Calculated properties

When the Nb-Pd-Ag compound NbPdAg (I4mm, tetragonal) is calculated with DFT-PBEsol (remark: doubtful: the cell is unstable against strain in DFT), the elastic constant C11 is 180.3 GPa, the elastic constant C12 is 229.3 GPa, the elastic constant C13 is 148.6 GPa, the elastic constant C33 is 283.3 GPa and the elastic constant C44 is 88.01 GPa. We ran DFT-PBEsol on the Ni-Fe-Co compound Ni5FeCo4 (P4/mmm, tetragonal) (remark: doubtful: the cell is unstable against strain in DFT) and found that its elastic constant C11 is 163.5 GPa, its elastic constant C12 is 304.0 GPa, its elastic constant C13 is 173.9 GPa, its elastic constant C33 is 371.8 GPa and its elastic constant C44 is 124.5 GPa. We ran DFT-r2SCAN on scandium aluminate (ScAlO3) (P6_3/mmc, hexagonal) (remark: doubtful: the cell is unstable against strain in DFT) and found that its elastic constant C11 is 254.0 GPa, its elastic constant C12 is 293.4 GPa, its elastic constant C13 is 73.71 GPa, its elastic constant C33 is 308.1 GPa and its elastic constant C44 is 76.28 GPa. When the Ca-Ni-Ga-Al compound Ca2NiGa3Al4 (P-4m2, tetragonal) is calculated with DFT-HSE06 (remark: doubtful: the cell is unstable against strain in DFT), the elastic constant C11 is 97.15 GPa, the elastic constant C12 is 49.69 GPa, the elastic constant C13 is 48.87 GPa, the elastic constant C33 is 132.1 GPa and the elastic constant C44 is -15.52 GPa. We ran DFT-HSE06 on CaTl2Se2O8 (R-3m) (remark: doubtful: the cell is unstable against strain in DFT) and found that its elastic constant C11 is 38.75 GPa, its elastic constant C12 is 38.58 GPa, its elastic constant C13 is 8.17 GPa, its elastic constant C33 is 16.85 GPa and its elastic constant C44 is 4.18 GPa. When barium lanthanum oxide (BaLa5O8) (I-4, tetragonal) is calculated with DFT-PBEsol (remark: doubtful: the cell is unstable against strain in DFT), the elastic constant C11 is 129.8 GPa, the elastic constant C12 is 100.9 GPa, the elastic constant C13 is 89.46 GPa, the elastic constant C33 is 200.5 GPa and the elastic constant C44 is 30.45 GPa. We ran DFT-PBEsol on the Ti-Au-Ni-Ga compound TiAuNiGa (F-43m, cubic) (constrained to the TiPdNiGa lattice) (remark: doubtful: differences from other cells or methods may come from unequal k-meshes, smearings or other settings) and found that its elastic constant C11 is 203.8 GPa, its elastic constant C12 is 225.3 GPa and its elastic constant C44 is 76.56 GPa. When potassium gold sulfide (K3AuS2) (R32, rhombohedral) is calculated with DFT-r2SCAN (remark: doubtful: the cell is unstable against strain in DFT), the elastic constant C11 is 20.16 GPa, the elastic constant C12 is 17.62 GPa, the elastic constant C13 is 12.93 GPa, the elastic constant C33 is 25.03 GPa and the elastic constant C44 is -4.94 GPa. We ran PET-OMat-S (machine-learned potential) on copper dialuminide (CuAl2) (I4/mmm, tetragonal) and found that its elastic constant C11 is 143.1 GPa, its elastic constant C12 is 97.69 GPa, its elastic constant C13 is 60.56 GPa, its elastic constant C33 is 171.4 GPa and its elastic constant C44 is -5.98 GPa. We ran PET-MAD-S 1.6 (machine-learned potential) on barium bismuth nitride (BaBi2N2) (I4/mmm, tetragonal) and found that its elastic constant C11 is 85.98 GPa, its elastic constant C12 is 93.71 GPa, its elastic constant C13 is 21.44 GPa, its elastic constant C33 is 86.49 GPa and its elastic constant C44 is -7.89 GPa. We ran MACE-MPA-0 (machine-learned potential) on Mn2GeAl (P4/mmm, tetragonal) and found that its elastic constant C11 is 75.49 GPa, its elastic constant C12 is 93.29 GPa, its elastic constant C13 is 95.38 GPa, its elastic constant C33 is 200.2 GPa and its elastic constant C44 is 60.37 GPa. When the Co-Cu-Ti compound CoCu2Ti4 (R-3m, rhombohedral) is calculated with SevenNet-0 (machine-learned potential), the elastic constant C11 is 123.3 GPa, the elastic constant C12 is 104.5 GPa, the elastic constant C13 is 101.1 GPa, the elastic constant C33 is 189.9 GPa and the elastic constant C44 is 33.97 GPa. We ran PET-OMAD-S (machine-learned potential) on lead zinc sulfide (PbZnS2) (I-42d, tetragonal) and found that its elastic constant C11 is 115.6 GPa, its elastic constant C12 is 62.86 GPa, its elastic constant C13 is 40.95 GPa, its elastic constant C33 is 23.95 GPa and its elastic constant C44 is 11.38 GPa. When the Fe-Pd compound Fe5Pd (P-3m1, trigonal) is calculated with PET-OMat-S (machine-learned potential), the elastic constant C11 is 219.6 GPa, the elastic constant C12 is 102.2 GPa, the elastic constant C13 is 88.34 GPa, the elastic constant C33 is 255.9 GPa and the elastic constant C44 is 4.96 GPa. When Hf3Sn (P63/mmc) is calculated with DFT-PBEsol (remark: doubtful: the cell is unstable against strain in DFT), the elastic constant C11 is 133.9 GPa, the elastic constant C12 is 150.0 GPa, the elastic constant C13 is 76.64 GPa, the elastic constant C33 is 219.1 GPa and the elastic constant C44 is 44.07 GPa. When scandium tungsten nitride (ScWN3) (R3c, rhombohedral) (constrained to the YWN3 lattice) is calculated with PET-OMat-S (machine-learned potential), the elastic constant C11 is 264.5 GPa, the elastic constant C12 is 101.7 GPa, the elastic constant C13 is 55.93 GPa, the elastic constant C33 is 185.3 GPa and the elastic constant C44 is -30.43 GPa.